First-principles data

At the PET-OMat-S (machine-learned potential) level, the (10-10) face of Mn₂Ga₂Sn (P-3m1, trigonal) (11.3 Å thick film) shows a surface energy σ of 1.11 J/m2. According to EAM (force field), Ti₃TaW₄ (Cmm2, orthorhombic) has a bulk modulus B0 of 191 GPa. According to PET-OMat-S (machine-learned potential), the (11-20) face of ordered GaP₀.₅Sb₀.₅ (P3m1, trigonal) (6.1 Å thick film) has a surface energy σ of 0.41 J/m2. At the AM05 level, a neutral vacant iridium site in IrPTe (P2₁3, cubic) (24-atom supercell, referenced to the pure elements) (remark: doubtful: it includes the strain energy of another functional's geometry) shows a formation enthalpy of 3.93 eV. According to HSE06, the (101) face of Ti₅GaSb₂ (I4/mcm, tetragonal) (9.2 Å thick film) has a calculated VBM–CBM gap of 0.00 eV. At the HSE06 level, Ta substituting for Mo in Mo3Ir (Pm-3n) (8.33% Ta) shows a DOS within ~0.4 eV of EF of 0.853 states/eV per atom. According to PBEsol, a neutral vacant palladium site (site 5 of 7) in Pd₁₄ZnAs (Amm2, orthorhombic) (32-site supercell) has a DOS within ~0.4 eV of EF of 1.143 states/eV per atom. According to r²SCAN, a sheet of GaSF (P3m1) (1 layer) (remark: doubtful: it includes the strain energy of another functional's geometry) has a ΔEf of -1.53 eV atom⁻¹. According to PBEsol, ordered Ir₃Te₁.₅S₀.₅ (R3, rhombohedral) has a DOS within ~0.4 eV of EF of 0.780 states/eV per atom. At the MS0 level, Hf₃Se₂ (I4/mmm, tetragonal) shows a calculated VBM–CBM gap of 0.00 eV. According to r²SCAN+D3(BJ), the (11-20) face of MgSc₄C₂S (P-6m2, hexagonal) (5.0 Å thick film) has a work function of 3.13 eV. According to PBEsol, Co₃Si₂ (C2/m, monoclinic) has an average volume per atom of 11.2 Å³/atom. According to PBEsol+DMFT, MnAg₃Se₄ (I-42m, tetragonal) has a largest long-lived d-shell local moment in the paramagnetic state of 3.156 μB and a max. d-shell μ_inst of 3.460 μB. According to r²SCAN+rVV10, a neutral Co vacancy in Hf2CoNiSi2 (R3m) (24-atom cell) has a DOS within ~0.4 eV of EF of 0.621 states/eV per atom, a spin polarisation near the Fermi level of -27.67 %, a total spin moment ms of the cell of 2.081 μB and a maximum atom-resolved spin moment of 0.540 μB. At the LDA level, a neutral phosphorus antisite on the aluminum site (site 3 of 3) in ordered In₀.₂₅Al₀.₇₅P₀.₇₅As₀.₂₅ (Cm, monoclinic) (48-atom supercell, referenced to the pure elements) (remark: doubtful: it includes the strain energy of another functional's geometry) shows a formation enthalpy of 2.82 eV. At the r²SCAN+D3(BJ)-ATM level, ordered W₀.₈Mo₀.₂S₁.₂Te₀.₈ (Cm, monoclinic) shows a calculated smallest valence-to-conduction band gap at the same k-point of 1.388 eV. At the PET-OMat-S (machine-learned potential) level, CaLaNi₄Ge₂ (P-6m2, hexagonal) shows a polycrystalline shear modulus in the Voigt-Reuss-Hill approximation of 33.77 GPa, an E_Hill of 89.00 GPa, a single-crystal elastic constant C11 of 179.7 GPa, a single-crystal elastic constant C12 of 79.53 GPa, a single-crystal elastic constant C13 of 36.93 GPa and a single-crystal elastic constant C33 of 107.0 GPa. According to PBEsol, the (11-20) face of karelianite (vanadium(III) oxide) (4.8 Å thick film) has a DOS within ~0.2 eV of EF of 0.554 states/eV per atom, a spin polarisation near the Fermi level of 56.69 % and a maximum atom-resolved spin moment of 0.991 μB. According to SCAN+rVV10, the (010) face of KNaZnO₂ (C2/c, monoclinic) (9.6 Å thick film) has a calculated smallest valence-to-conduction band gap at the same k-point of 1.653 eV. According to rMS-RPBEl, a neutral native scandium interstitial in Sc₅Pd₂As (Fmmm, orthorhombic) (32-site supercell) has a DOS within ~0.4 eV of EF of 0.881 states/eV per atom. According to HSE06, a film, in (111) orientation, of vanadium (~8 Å thick, outermost V replaced by W) has a work function of 4.09 eV. At the SOGGA level, a neutral boron interstitial in PdAu₃Cu₂In₃ (P-62m, hexagonal) (27-atom supercell, referenced to the pure elements) (remark: doubtful: it includes the strain energy of another functional's geometry) shows a formation enthalpy of 1.30 eV. According to LDA, the (0001) face of Pd₂Se₃ (R-3c, rhombohedral) (8.2 Å thick film) (remark: doubtful: it includes the strain energy of another functional's geometry) has a surface energy σ of 0.45 J/m2. According to r²SCAN, the (100) face of FeCoPd₂ (I4/mmm, tetragonal) (3.7 Å thick film) has a net spin moment of 1.53 μB per atom. At the r²SCAN level, ZnAl (P4/nmm, tetragonal) (remark: doubtful) shows a DOS within ~0.2 eV of EF of 0.320 states/eV per atom and a mean carrier speed at the Fermi energy of 11.16 10⁵ m/s. According to r²SCAN+rVV10, B substituting for Ge in NaGaGeS4 (I-4) (1 in 4) has a total spin moment ms of the cell of 1 μB and a maximum atom-resolved spin moment of 0.114 μB. At the BEEF-vdW level, the (010) face of ordered Hg₀.₂₅Zn₀.₇₅Te (Cm, monoclinic) (6.5 Å thick film) shows an EA of 4.01 eV. At the LDA level, the (001) face of ScPtGe (Pnma, orthorhombic) (14.8 Å thick film) shows a work function of 3.77 eV. At the PBEsol level, the (100) face of CaIr₂GaSi (P4/nmm, tetragonal) (8.2 Å thick film) shows a DOS within ~0.2 eV of EF of 0.445 states/eV per atom. At the TM level, ordered NbS₀.₅Se₁.₅ (P-6m2, hexagonal) shows a DOS within ~0.4 eV of EF of 0.728 states/eV per atom. According to HSE06, Ru substituting for Rh in ScZnRhO4 (Imma) (1 in 4) has a calculated largest spacing between adjacent energy levels near the Fermi level of 2.025 eV, a calculated energy separation between the highest filled and lowest empty states of 2.025 eV, a total spin moment ms of the cell of 1 μB and a maximum atom-resolved spin moment of 0.751 μB. At the PBEsol level, the (100) face of TiNbSb (I4mm, tetragonal) (3.5 Å thick film) shows a work function of 3.79 eV.